* (31$\bar{4}$0) GB in Ru: PET-MAD (a learned potential) interfacial energy of the grain boundary 1.551 J m⁻², GB excess volume 0.246 angstrom
* Σ17(530) CSL boundary of Cu: r2SCAN (VASP, on a learned potential's structure, cutoff ev: 450, mesh ang: 32) interfacial energy of the grain boundary 0.958 J m⁻²
* Σ11 (332) coincidence site lattice (CSL) boundary in Mo: HSE06 (our DFT code, on a learned potential's structure, coarse mesh) interfacial energy of the grain boundary 2.144 J m⁻²